DFT results

S-for-Si substitution at the (111) twin boundary of MnP-structure NiSi, with 0.88 solute atoms per square nanometre / r2SCAN meta-GGA / nearest-neighbor S-Si distance (shortest): 2.18 Å / nearest-neighbor S-Ni distance (shortest): 2.21 Å / grain boundary expansion relative to the clean boundary, measured along the boundary normal: 0.00 Å